Simulation summary

formula, space group, functional, result, experiment
ordered GaTe₀.₇₅S₀.₂₅, R3m, optB86b-vdW, density ρ 5.05 g/cm3; energy above the convex hull of competing phases 30 meV/atom, -
Zr6Al4N3, Cmcm, DFT (LDA), density ρ 5.92 g/cm3; energy above the convex hull of competing phases 56 meV/atom; electronic density of states at the Fermi level N(E_F) 0.34 per eV per atom, -
Ta₅C₃N₃, P3̄1m, DFT (r2SCAN), density ρ 12.82 g/cm3; energy above the convex hull of competing phases 165 meV/atom; cohesive energy 7.79 eV/atom; electronic density of states at the Fermi level N(E_F) 0.27 per eV per atom, -
Si2C2O3F6, P321, r2SCAN+rVV10, density ρ 2.17 g/cm3; energy above the convex hull of competing phases 512 meV/atom; cohesive energy 5.12 eV/atom, -
GaAl3P4, Pmn21, DFT (r2SCAN), density ρ 2.78 g/cm3; energy above the convex hull of competing phases 9 meV/atom; cohesive energy 4.08 eV/atom, -
CaCu₄Al, Cmmm, DFT (r2SCAN), density ρ 5.79 g/cm3; energy above the convex hull of competing phases 0 meV/atom; cohesive energy 3.75 eV/atom; electronic density of states at the Fermi level N(E_F) 0.46 per eV per atom, -
Hf₂Ta₄C₅, R3̄m, DFT (r2SCAN), density ρ 13.99 g/cm3; energy above the convex hull of competing phases 22 meV/atom; cohesive energy 8.36 eV/atom; electronic density of states at the Fermi level N(E_F) 0.28 per eV per atom, -
TaReC, P4/nmm, DFT (r2SCAN), density ρ 16.98 g/cm3; cohesive energy 8.13 eV/atom; electronic density of states at the Fermi level N(E_F) 0.322 per eV per atom, -
La₂Zr₃N₆, C2/m, DFT (r2SCAN), density ρ 6.23 g/cm3; energy above the convex hull of competing phases 72 meV/atom; cohesive energy 6.56 eV/atom, -
ZrTiFeNiSb₂, P2₁/m, r2SCAN+rVV10, density ρ 7.90 g/cm3; energy above the convex hull of competing phases 146 meV/atom; cohesive energy 4.88 eV/atom; electronic density of states at the Fermi level N(E_F) 0.40 per eV per atom, -
Cs₅Mo₄AsO₁₆, P1̄, DFT (r2SCAN), density ρ 4.35 g/cm3; energy above the convex hull of competing phases 27 meV/atom; cohesive energy 5.00 eV/atom, -
TaW₂Si₆, C222, r2SCAN+rVV10, density ρ 9.73 g/cm3; energy above the convex hull of competing phases 54 meV/atom; cohesive energy 6.33 eV/atom; electronic density of states at the Fermi level N(E_F) 0.21 per eV per atom, -
Ni₁₁Ge₂Se₄, P4mm, r2SCAN+rVV10, density ρ 7.96 g/cm3; energy above the convex hull of competing phases 24 meV/atom; cohesive energy 4.58 eV/atom; electronic density of states at the Fermi level N(E_F) 0.45 per eV per atom, -
orthorhombic Ni₃Sb, -, DFT (r2SCAN), density ρ 9.87 g/cm3; energy above the convex hull of competing phases 27 meV/atom; cohesive energy 4.23 eV/atom; electronic density of states at the Fermi level N(E_F) 0.70 per eV per atom, -
SrSc7As4S4, R-3m, DFT (r2SCAN), density ρ 4.27 g/cm3; energy above the convex hull of competing phases 27 meV/atom; cohesive energy 5.22 eV/atom; electronic density of states at the Fermi level N(E_F) 0.30 per eV per atom, -
orthorhombic CuS, Cmcm, DFT (r2SCAN), density ρ 4.74 g/cm3; energy above the convex hull of competing phases 8 meV/atom; cohesive energy 3.71 eV/atom; electronic density of states at the Fermi level N(E_F) 0.28 per eV per atom, "CuS (P63/mmc): cohesive energy 668 kJ/mol (heats of formation); CuS (hexagonal, P63/mmc): density 4.6 g/cm³ (298 K)"
AuInTe2, R-3m, DFT (r2SCAN), density ρ 6.79 g/cm3; energy above the convex hull of competing phases 148 meV/atom; cohesive energy 2.78 eV/atom; electronic density of states at the Fermi level N(E_F) 0.02 per eV per atom, -
Cu₆Au₃Be₂Zn₄, C2/m, DFT (r2SCAN), density ρ 10.73 g/cm3; energy above the convex hull of competing phases 54 meV/atom; cohesive energy 3.22 eV/atom; electronic density of states at the Fermi level N(E_F) 0.23 per eV per atom, -
Nb₆AlPb, P4/nmm, DFT (r2SCAN), density ρ 8.56 g/cm3; cohesive energy 5.66 eV/atom; electronic density of states at the Fermi level N(E_F) 0.856 per eV per atom, -
thallium molybdate, Fd3̄m, DFT (r2SCAN), density ρ 7.09 g/cm3; energy above the convex hull of competing phases 41 meV/atom; cohesive energy 4.64 eV/atom, -
LuCuHfS₄, P4₁22, DFT (r2SCAN), density ρ 6.19 g/cm3; energy above the convex hull of competing phases -20 meV/atom; cohesive energy 5.46 eV/atom, -
Ta₇W, Pm3̄, r2SCAN+rVV10, density ρ 16.77 g/cm3; energy above the convex hull of competing phases 63 meV/atom; cohesive energy 8.32 eV/atom; electronic density of states at the Fermi level N(E_F) 1.16 per eV per atom, -
LiBTeO₅, P1̄, DFT (r2SCAN), density ρ 4.81 g/cm3; energy above the convex hull of competing phases 0 meV/atom; cohesive energy 4.80 eV/atom, -
Re2RuN, P-6m2, DFT (r2SCAN), density ρ 16.94 g/cm3; cohesive energy 6.56 eV/atom; electronic density of states at the Fermi level N(E_F) 0.451 per eV per atom, -